{"compound": "EtSH adsorbed on Si(110), with one H on each top Si atom", "system": "not dissociated, surface concentration 0.80E14 cm-2", "method": "rev-vdW-DF2//r²SCAN+rVV10", "remark": "not checked against measurements", "adsorption energy E_ads (negative = exothermic) [eV]": -0.28}
{"compound": "a Ge vacancy near the interface of SiO2 on Si0.75Ge0.25(001) strained to Si", "system": "2.1 Å into the Si0.75Ge0.25 from interface 1, at a site bonded to 1 Ge + 3 Si", "method": "HSE06", "remark": "one site in one model; the defect moves or rebonds away from this site; includes a wider rearrangement of the stack; this method missed its lab check; includes rebonding", "offset ΔQ of the potential energy minima in the configuration coordinate diagram, 0/-2 [amu^½ Å]": 11.8}